First-principles data

At the DFT (r2SCAN) level, the yttrium indium germanide Y₃InGe (Fmm2) shows an Y-4d N(EF) per eV per Y atom of 0.83, an In-5s N(EF) per eV per In atom of 0.017, an In-5p N(EF) per eV per In atom of 0.19, a Ge-4s N(EF) per eV per Ge atom of 0.009 and a Ge-4p N(EF) per eV per Ge atom of 0.095.

At the DFT (r2SCAN) level, the barium aluminum germanide Ba₃Al₂Ge₂ (Immm) shows a NN Al–Al separation of 2.59 Å, a nearest-neighbour bond length d(Al–Ge) of 2.59 Å, a nearest-neighbour bond length d(Ba–Al) of 3.52 Å and a nearest-neighbour bond length d(Ba–Ge) of 3.52 Å.

At the r²SCAN+rVV10 level, the barium tungsten nitride Ba₃WN₃ (P6₃/m) shows a Re(ε) at 633 nm of 6.0 and an Im(ε) at 633 nm of 2.3.

According to r²SCAN shifted to the HSE06 gap, Nd₂Si₂O₇ (P2₁/c) (remark: 4f levels left out) has a threshold energy for direct absorption of 1 per micrometer of 6.70 eV, a calculated offset of the absorption onset above the band gap of 0.34 eV, a threshold energy for direct absorption of 10 per micrometer of 7.57 eV, a coefficient of direct absorption for 589 nm light of 0.00 per μm and a η_max of an ideal 0.5 μm thick solar cell (direct transitions only) of 0.0 %.

According to DFT (r2SCAN), the lanthanum yttrium germanide La₂Y₃Ge₄ (P2₁/c) has a net magnetic moment μ of 0.04 μ_B/atom.

According to r²SCAN + spin-orbit coupling, K2Cd3Br8 (C2/m) has a spin splitting of the valence band of 0.00 meV, a valence-band spin-splitting constant of 0.00 eV Å, a conduction-band spin splitting Δc of 0.00 meV and a SOC-induced spin-splitting parameter α (conduction band) of 0.00 eV Å.

According to r²SCAN+rVV10, Ag(XeF2)2(PF6) (I4/mcm) has a nearest-neighbour bond length d(P–F) of 1.62 Å, a nearest-neighbour bond length d(Xe–F) of 2.04 Å and a nearest-neighbour bond length d(Ag–F) of 2.29 Å.

At the DFT (r2SCAN) level, the Hf-Rh-Ga compound Hf₃Rh₂Ga₃ (P-62m) shows a volume-normalised absorption cross-section of a small spherical particle in water over 400–700 nm of 13 μm²/μm³ and a volume-normalised absorption cross-section of a small spherical particle in water over 700–1350 nm of 4.2 μm²/μm³.

According to r²SCAN shifted to the HSE06 gap + spin-orbit coupling, HgCd2Te3 (Cc) has a long-wavelength limit of the optical refractive index n∞ of 3.07, an ε∞ of 9.44, a n at 589 nm of 3.18, a Δn (long-wavelength limit) of 0.015, a birefringence Δn at 589 nm of 0.186 and a threshold energy for direct absorption of 1 per micrometer of 0.76 eV.

According to DFT (r2SCAN), the samarium cobalt boride SmCo₄B₄ (P4₂/n) has a N(EF) of 0.40 per eV per atom.

At the DFT (r2SCAN) level, the Ca-Mg-Al compound CaMg₈Al₄ (I4/mmm) shows a perceptual lightness L* of 91, a CIELAB a* of 1, a b* coordinate in CIELAB colour space of -1 and a C*ab of 1.

At the DFT (r2SCAN) level, the silver platinum oxide Ag₂Pt₃O₈ (C2/m) shows an elastic constant C46 of -6.0 GPa.